Calculated properties

first transition state in the aqueous cleavage of the Si-O bond of Si(CH2NH2)(OH)2-OSiH3 (a cluster model of a low-k film or a silane's monolayer) by HF2⁻, 3 further explicit waters, etchant at 1 mol/L, associative path; at this point: Si-F forms / ωB97M-V/SMD//B3LYP-D4 / WBI of the Si–O bond to the leaving group: 0.64 / IAO partial charge of the central Si: 1.81 e / net atomic charge of the leaving O from IAO population analysis: -1.03 e / Si-F WBO (bond being formed): 0.20
second transition state in the aqueous cleavage of the Si-O bond of Si(OH)2-O in the ring Si(OH)2O(SiH2O)4 (a cluster model of SiO2) by HF2⁻, 3 further explicit waters, etchant at 1 mol/L, associative path; at this point: 2 H transfers / ωB97M-V/SMD//B3LYP-D4 / WBI of the Si–O bond to the leaving group: 0.37 / IAO partial charge of the central Si: 1.91 e / net atomic charge of the leaving O from IAO population analysis: -0.90 e
second transition state in the aqueous cleavage of the Si-O bond of Si(OH)3-OTi(OH)3 (a cluster model of a silicate of Ti) by H3PO4, 3 further explicit waters, etchant at 1 mol/L, associative path; at this point: H transfer / ωB97M-V/SMD//B3LYP-D4 / WBI of the Si–O bond to the leaving group: 0.48 / IAO partial charge of the central Si: 1.86 e / net atomic charge of the leaving O from IAO population analysis: -0.81 e
intermediate in the aqueous cleavage of the Si-O bond of Si((CH2)3NH2)(OH)2-OSiH3 (a cluster model of a low-k film or a silane's monolayer) by HF, 3 further explicit waters, etchant at 1 mol/L, associative path; at this point: adduct / ωB97M-V/SMD//B3LYP-D4 / WBI of the Si–O bond to the leaving group: 0.48 / IAO partial charge of the central Si: 1.80 e / net atomic charge of the leaving O from IAO population analysis: -1.03 e / Wiberg bond order (WBO) of the new silicon–fluorine bond: 0.46
first intermediate in the aqueous cleavage of the Si-O bond of Si(OH)3-OZr(OH)3 (a cluster model of a silicate of Zr) by HF2⁻, 3 further explicit waters, etchant at 1 mol/L, associative path; at this point: adduct / ωB97M-V/SMD//B3LYP-D4 / WBI of the Si–O bond to the leaving group: 0.70 / IAO partial charge of the central Si: 1.89 e / net atomic charge of the leaving O from IAO population analysis: -0.93 e / Wiberg bond order (WBO) of the new silicon–fluorine bond: 0.46
TS3 (aqueous Si–O cleavage by H<sub>2</sub>PO<sub>4</sub>⁻, SiF<sub>3</sub>-OSi(OH)<sub>3</sub> cluster model of SiO<sub>2</sub>), 3 further explicit waters, etchant at 1 mol/L, associative path; at this point: H transfer / ωB97M-V/SMD//B3LYP-D4 / WBI of the Si–O bond to the leaving group: 0.57 / IAO partial charge of the central Si: 1.93 e / net atomic charge of the leaving O from IAO population analysis: -1.04 e
third intermediate in the aqueous cleavage of the Si-O bond of SiF2-O in the ring SiF2O(SiH2O)3 (a cluster model of SiO2) by HF with H3O⁺, 3 further explicit waters, etchant at 1 mol/L, its parts already together, associative path; at this point: adduct / ωB97M-V/SMD//B3LYP-D4 / WBI of the Si–O bond to the leaving group: 0.52 / IAO partial charge of the central Si: 2.03 e / net atomic charge of the leaving O from IAO population analysis: -0.83 e
the first transition state in the aqueous cleavage of the Si-O bond of Si(OH)3-OSi(OH)3 (a cluster model of SiO2) by HO2⁻ (keeping its O-O bond), 3 further explicit waters, etchant at 1 mol/L, associative path; at this point: Si-O forms and H transfer / ωB97M-V/SMD//B3LYP-D4 / WBI of the Si–O bond to the leaving group: 0.68 / IAO partial charge of the central Si: 1.91 e / net atomic charge of the leaving O from IAO population analysis: -1.02 e / Si-O WBO (bond being formed): 0.21